Computed values

## AlAs2In3Sb2 (No. 42)
r²SCAN results
remark: without LO-TO splitting
top zone-centre optical mode: 319 cm⁻¹

## CHf3N2Ti (No. 107)
MACE-MPA-0 (machine-learned potential) results
remark: without LO-TO splitting
top zone-centre optical mode: 548 cm⁻¹

## WCu2In (P4/mmm)
HSE results
remark: without LO-TO splitting
top zone-centre optical mode: 208 cm⁻¹

## CaInGeH (P3m1)
DFT-LDA results
remark: without LO-TO splitting
top zone-centre optical mode: 1239 cm⁻¹

## Al3AsPSb (No. 21)
PET-OMat-S (machine-learned potential) results
remark: without LO-TO splitting
top zone-centre optical mode: 396 cm⁻¹

## ordered Cd0.75Hg0.25Te (No. 160), under uniaxial strain of +2.25% in the [1-100] direction, other dimensions fixed
HSE results
remark: without LO-TO splitting
top zone-centre optical mode: 151 cm⁻¹

## ordered AlSb0.75As0.25 (No. 166)
r²SCAN results
remark: without LO-TO splitting
top zone-centre optical mode: 282 cm⁻¹

## AuPdSc2 (No. 123)
PET-OMAD-S (machine-learned potential) results
remark: without LO-TO splitting
top zone-centre optical mode: 259 cm⁻¹

## Au2In2S3Se (No. 5)
HSE results
remark: without LO-TO splitting
top zone-centre optical mode: 346 cm⁻¹

## I6Sn2V (No. 12)
r²SCAN+rVV10 results
remark: without LO-TO splitting
top zone-centre optical mode: 192 cm⁻¹

## Be2Cd3S4Se (No. 160)
r²SCAN results
remark: without LO-TO splitting
top zone-centre optical mode: 627 cm⁻¹

## ordered MnIn0.5Ga0.5 (No. 123), using the Ti2InGa cell parameters
PET-OMat-S (machine-learned potential) results
remark: without LO-TO splitting
top zone-centre optical mode: 163 cm⁻¹

## F6NaRu (No. 148), (0001) plane strained biaxially by +1%
r²SCAN results
remark: without LO-TO splitting
top zone-centre optical mode: 659 cm⁻¹

## BaInSr (No. 216)
PET-MAD-S 1.6 (machine-learned potential) results
remark: without LO-TO splitting
top zone-centre optical mode: 93 cm⁻¹

## Cd3Mg2Se3Te2 (No. 160), under uniaxial strain of -3.6% in the [0001] direction, other dimensions fixed
r²SCAN results
remark: without LO-TO splitting
top zone-centre optical mode: 327 cm⁻¹

## Ba2InNi2 (No. 166), pressurized to 4 GPa
GGA-PBEsol results
remark: without LO-TO splitting
top zone-centre optical mode: 250 cm⁻¹

## MnO6Pd2Pt (No. 65), (001) plane strained biaxially by +0.75%
GGA-PBEsol results
remark: doubtful; without LO-TO splitting
top zone-centre optical mode: 723 cm⁻¹

## CdHg3ZnS5 (R3m), at 1.5 GPa
GGA-PBEsol results
remark: without LO-TO splitting
top zone-centre optical mode: 328 cm⁻¹

## Cu6Si2N (Fm-3m)
PET-OMAD-S (machine-learned potential) results
remark: without LO-TO splitting
top zone-centre optical mode: 510 cm⁻¹

## CaGa3LiRu (No. 160), (0001) plane strained biaxially by +0.75%
r²SCAN results
remark: without LO-TO splitting
top zone-centre optical mode: 351 cm⁻¹

## C2H3AgClN (No. 11)
rVV10 results
remark: without LO-TO splitting
top zone-centre optical mode: 3021 cm⁻¹

## Sn2Ge3S2Se3 (R3m), -0.75% uniaxial strain along [0001]
GGA-PBEsol results
remark: doubtful: it relaxed to a cell whose proportions differ from the given one's by over 8%; without LO-TO splitting
top zone-centre optical mode: 239 cm⁻¹

## H2IK (No. 11)
r²SCAN+D3(BJ) results
remark: without LO-TO splitting
top zone-centre optical mode: 4387 cm⁻¹

## As2CsCu3K2 (No. 166), pressurized to 2 GPa
r²SCAN results
remark: without LO-TO splitting
top zone-centre optical mode: 302 cm⁻¹